Calculated properties

[r²SCAN] NiAs-type ScTe [P63/mmc, no. 194]: room-temperature resistivity = 43.7 μΩ·cm
[GGA-PBEsol] tetragonal Cu2RuSc3 [P4/mmm, no. 123]: room-temperature resistivity = 14.3 μΩ·cm
[r²SCAN] RhPtNi2Ge2 [P4mm]: room-temperature resistivity = 23.6 μΩ·cm
[GGA-PBEsol] tetragonal Al4CuPd2 [P4/mmm, no. 123]: room-temperature resistivity = 7.7 μΩ·cm
[r²SCAN] tetragonal CdY2Mg [P4mm, no. 99]: room-temperature resistivity = 40.8 μΩ·cm
[GGA-PBEsol] cubic AuCa4 [Pm-3m, no. 221]: room-temperature resistivity = 18.9 μΩ·cm
[GGA-PBEsol] trigonal Al3Cu4Ag [P3m1, no. 156]: room-temperature resistivity = 10.8 μΩ·cm
[GGA-PBEsol] hexagonal CuNiLaSi [P63mc, no. 186], using the SrNiCuSi cell parameters: room-temperature resistivity = 40.8 μΩ·cm
[GGA-PBEsol] rhombohedral NbV4 [R-3m, no. 166] (remark: doubtful): room-temperature resistivity = 41.4 μΩ·cm
[GGA-PBEsol] trigonal Ta6CN5 [P-31m, no. 162]: room-temperature resistivity = 20.6 μΩ·cm
[r²SCAN] cubic TaTi2Ge [Fm-3m, no. 225]: room-temperature resistivity = 32.8 μΩ·cm
[GGA-PBEsol] TiAgCu4 [F-43m]: room-temperature resistivity = 58.3 μΩ·cm
[GGA-PBEsol] rhombohedral CoNiGe2Si2 [R3m, no. 160]: room-temperature resistivity = 9.8 μΩ·cm
[GGA-PBEsol] RuLiZn2 [P4/mmm]: room-temperature resistivity = 7.2 μΩ·cm
[r²SCAN] hexagonal Ta2SiB [P63/mmc, no. 194]: room-temperature resistivity = 16.8 μΩ·cm
[GGA-PBEsol] trigonal Al2LaB2 [P-3m1, no. 164]: room-temperature resistivity = 19.9 μΩ·cm